First-principles data

## triclinic C15H12N4O4 [P-1, no. 2]
r2SCAN+rVV10 results
mean Bader basin volume (C): 8.8 Å³
mean Bader basin volume (H): 4.9 Å³
mean Bader basin volume (O): 18.1 Å³
mean Bader basin volume (N): 13.5 Å³